DFT results

K2AgP (Cmcm), (100) surface; HSE06, with the vacuum from r²SCAN+rVV10; HSE06 ionization potential of the most stable surface 2.23 eV; electron affinity χ calculated with HSE06 0.40 eV
magnesium gallium selenide (MgGa2Se4) (P-3m1), (0001) surface; HSE06, with the vacuum from r²SCAN+rVV10; HSE06 ionization potential of the most stable surface 5.59 eV; electron affinity χ calculated with HSE06 4.21 eV
Li2P2S6 (C2/m), (110) surface; HSE06, with the vacuum from r²SCAN+rVV10; HSE06 ionization potential of the most stable surface 6.91 eV; electron affinity χ calculated with HSE06 4.06 eV
RhOF (Pmmn), (001) surface; HSE06, with the vacuum from r²SCAN+rVV10; HSE06 ionization potential of the most stable surface 8.15 eV; electron affinity χ calculated with HSE06 6.04 eV
tetragonal bismuth(III) oxybromide (P4/nmm), (001) surface; HSE06, with the vacuum from r²SCAN+rVV10; HSE06 ionization potential of the most stable surface 7.81 eV; electron affinity χ calculated with HSE06 4.74 eV; vs expt.: BiOBr (P4/nmm): ionisation energy 5.94 eV (as-prepared powder, UPS)
HgTiO3 (R-3c), (01-15) surface; HSE06, with the vacuum from r²SCAN+rVV10; HSE06 ionization potential of the most stable surface 6.81 eV; electron affinity χ calculated with HSE06 3.99 eV
In3TaS4 (I-43m), (100) surface; HSE06, with the vacuum from r²SCAN+rVV10; HSE06 ionization potential of the most stable surface 6.47 eV; electron affinity χ calculated with HSE06 3.91 eV
LiNpO4 (Cmmm), (100) surface; HSE06, with the vacuum from r²SCAN+rVV10; HSE06 ionization potential of the most stable surface 8.23 eV; electron affinity χ calculated with HSE06 5.56 eV
InOBr (Pmmn), (001) surface; HSE06, with the vacuum from r²SCAN+rVV10; HSE06 ionization potential of the most stable surface 7.91 eV; electron affinity χ calculated with HSE06 4.59 eV